Simulation summary

crystal  space group  method  remark  top optical phonon [cm⁻¹]
Tl2Li2SiS6  Cc, monoclinic  PBEsol  without LO-TO splitting  556
SrTi2HfO6  P-6m2  PET-OMat-S (machine-learned potential)  without LO-TO splitting  718
NiMo4Ti5  P4/mmm, tetragonal  EAM (force field)  without LO-TO splitting  260
MoHfTi2C4  C2/m, monoclinic  PBEsol  without LO-TO splitting  715
VCo2Si2  I4/mmm, tetragonal  PET-OMat-S (machine-learned potential)  without LO-TO splitting  556
CrRu2MgZn  Pmmn  PBEsol  without LO-TO splitting  352
ordered Ba0.25Ca0.75Te  Cmmm, orthorhombic  PBEsol  without LO-TO splitting  202
Ta2Zr3Hf3N2  Fmmm, orthorhombic  PET-OMAD-S (machine-learned potential)  without LO-TO splitting  587